Calculated properties

PBEsol predicts that L12 PtNi3 in Pm-3m ((110) plane strained biaxially by +1%) has a net magnetic moment μ of 0.61 μB/atom. Experiment gives unstrained PtNi3 (Cu3Au type (L1_2), ordered, Pm-3m) a saturation moment per atom of 0.38 μB (annealed, ordered; extrapolated to 0 K).
vdW-DF2 gives Ba2AuP (barium gold phosphide) in Fm-3m a calculated E_gap of 0.70 eV.
PET-OMAD-S (machine-learned potential) gives CuGaC4P2N2 in Cmm2 (remark: doubtful: the cell and its end members may not have kept one structure) an enthalpy of mixing ΔH_mix from the P-43m end members CuGaC4N4 and CuGaC4P4 of -38.01 meV/atom.
PBEsol predicts that Rb2SnMg2Te4 (rubidium tin magnesium telluride) in C2/m has a transverse wave speed cT in a polycrystalline solid of 1.629 km/s and a Debye temperature (elastic) of 164.6 K.
TPSS gives Pb2SeS3 in Fmm2 a cell volume per atom of 24.5 Å³/atom.
PBEsol gives Mg2Sn3O8 (magnesium tin oxide) in C2/m an ε∞ (isotropic average) of 3.765 and a long-wavelength index of refraction (isotropic average) of 1.940.
optB88-vdW predicts that intermetallic TaIn3 in I4/mmm has a DOS within ~0.2 eV of EF of 0.362 states/eV per atom and an average Fermi velocity of 3.429 10⁵ m/s.
optB88-vdW gives MgSnF6 in Fm-3m a calculated E_gap of 4.65 eV.
PBEsol predicts that Eu3Mg2Cu2P4 (europium magnesium copper phosphide) in P-3m1 has a lowest Γ-point phonon frequency excluding acoustic modes (imaginary reported as negative) of 60.01 cm⁻¹.
r2SCAN+D4 gives Cd2InPN4 in Pmn21 (in the unit cell of Mg2InPN4) (remark: doubtful) an εs of 9.3.
r2SCAN+D3(BJ) gives Re2MoS4Se2 in P-6m2 (remark: doubtful) a cell volume per atom of 19.5 Å³/atom.
PBEsol predicts that KLiPdCl6 (potassium lithium palladium chloride) in P312 (remark: doubtful) has an electron band mass of 5.97 mₑ.